Compound  Space group  System  Functional  Remark  Result
LaNb$_2$Ge$_2$  I4/mmm, tetragonal  (105) surface plane  r2SCAN  -  work function 3.27 eV
Sr$_2$MnCl$_6$  P2$_1$/c, monoclinic  -  r2SCAN+U  -  shear modulus 13 GPa; Young's modulus 35 GPa
GdSiI  P$\bar{3}$m1, trigonal  -  r2SCAN+rVV10  -  bulk modulus 34 GPa
CdIn$_2$SnAs$_4$  I$\bar{4}$2m, tetragonal  -  the study of doping limits (r2SCAN+rVV10, against HSE06's band edges)  -  n-type doping limit below the conduction-band bottom -0.55 eV; p-type doping limit above the valence-band top 0.18 eV; lower doping limit -0.55 eV
Na$_2$ReO$_3$  P2$_1$/m, monoclinic  -  r2SCAN+rVV10  -  bulk modulus 127 GPa
AgTaN2  I-42d  -  r2SCAN  -  calculated band gap 1.51 eV
Cu$_8$Sn  I4/mmm, tetragonal  -  RPBE  relaxed again to a volume 8% larger than its try's  adsorption energy of C by RPBE 2.98 eV
Y2Pd3Ga4  Cmce  -  r2SCAN  -  shear modulus 22 GPa; Young's modulus 63 GPa